a collision-limit estimate on ωB97M-V//PBE0-D3(BJ) predicts that the gas-phase reaction PH2(OSiMe3) → PH2 + OSiMe3 (remark: not checked against measurements) has an upper-bound log10 k(p→∞) at 200 °C, with k in s⁻¹ of -24.4, an upper-bound log10 k(p→∞) at 300 °C, with k in s⁻¹ of -16.9 and an upper-bound log10 k(p→∞) at 400 °C, with k in s⁻¹ of -11.6.
DFT-PBEsol gives tetragonal (P42/nmc) Hf0.5Zr0.5O2 with Dy on 18.8% of the cation sites and compensating vacancies on 4.69% of the O sites (stress-free, one quasi-random Hf13Zr13Dy6O61 cell) (remark: the same calculation in r2SCAN+rVV10 missed its lab check; the polar phase is strongly distorted; a more distorted form of the stress-free polar phase is lower; the tetragonal cell is distorted, and is tetragonal only on average; nearer to cubic than to tetragonal) a relative energy (polar Pca2_1 phase = 0) of -69.2 meV per formula unit.
optB88-vdW//rev-vdW-DF2 gives SiHF* → SiF* + H* on the Si-terminated TaSi2(10-12) surface (remark: not checked against measurements; the surface itself rearranges) a ΔE_rxn (species adsorbed separately) of -0.07 eV.
r2SCAN ΔSCF gives an O atom (of a hydroxyl; neighbours In at 2.12 Å (which has 5 O), In at 2.19 Å (6 O); H at 0.969 Å; 0.97 Å from the defect) at an O vacancy holding two H (charge +2; as one H on metal and a hydroxyl; the missing O was bonded to 2 In and 1 Ga; nearest metals Ga at 1.8 Å, In at 2.3 Å, In at 2.4 Å, Ga at 3.2 Å and In at 3.4 Å) in amorphous InGaZnO4 with a low mass density of 5.24 g cm⁻³ (remark: a learned potential made the glass; without the cell's charged background, about 0.2 eV higher per unit of positive charge) an EB(O 1s) − ⟨EB(O 1s, defect-free film)⟩ of 1.65 eV.
a collision-limit estimate on r2SCAN-D4//PBE0-D3(BJ) predicts that the gas-phase reaction BH2(OiPr) → BH(OiPr) + H (remark: not checked against measurements) has an upper-bound log10 k(p→∞) at 200 °C, with k in s⁻¹ of -28.8, an upper-bound log10 k(p→∞) at 300 °C, with k in s⁻¹ of -20.8 and an upper-bound log10 k(p→∞) at 400 °C, with k in s⁻¹ of -15.2.
DFT-PBEsol predicts that Fe_i in HZO [Pc, no. 7] (ordered phase of the alloy, lowest-energy point on the hopping path) (remark: a rival form or path lies close; not checked against measurements) has a defect relaxation volume for q = 0 of 9.6 Å^3.
r2SCAN-D4//ωB97X-D3(BJ) gives the gas-phase dissociative electron attachment e⁻ + Ru(allyl)Cl(CO) → Ru(allyl)(CO)⁻ + Cl (remark: not checked against measurements; a ground state's spin is unsure) a 0 K thermochemical threshold energy of 3.09 eV.
DFT-HSE06 predicts that a regular Si-Si bond with added NH near the interface of nitrided SiO2 on Si(001) (1.2 Å deep in Si, measured from interface 1) (remark: one site in one model; a lower structure may be missing; not checked against measurements) has a passivation reaction energy (negative if exothermic) exchanging atoms with N2 molecules and H2 molecules (Fermi level at mid-gap of Si) of -1.46 eV and a passivation reaction energy (negative if exothermic) from NH3, releasing H2 (Fermi level at mid-gap of Si) of -0.35 eV.
CCSD(T)//PBE0-D3(BJ) gives the gas-phase reaction SnH3(NMe2) → SnH4 + MeN=CH2 (remark: not checked against measurements) a reaction enthalpy at 298 K of 76.9 kJ/mol.
rev-vdW-DF2 predicts that the elementary step CH3CCH2N(CH3)CH3* → CH3CCHN(CH3)CH3* + H* at the Al/Ni-terminated (110) surface of NiAl has a TS C···H distance (bond cleavage) of 1.50 Å, a ν‡ (magnitude of the imaginary frequency, fixed slab) of 874 1/cm, a net QTAIM charge on the adsorbate in the transition state of -1.10 e and a ZPE correction to the forward barrier of -0.15 eV.
r2SCAN on r2SCAN+rVV10 geometries gives reacted acetic acid (split into C2H3O (on Hf and O) and OH (on Hf)) on clean monoclinic HfO2(001) surface (surface coverage 0.95 nm⁻²) (remark: the surface is metastable, as it has a lower form; other products may be lower) a vacuum-level shift upon adsorption (vs. the adsorbate-free surface) of -0.63 eV.
r2SCAN+rVV10 gives one Au atom on defect-free freestanding single-layer 1T-PtSe2 (remark: not checked against measurements) a trans-sheet penetration energy barrier measured from the as-landed position of 2.34 eV.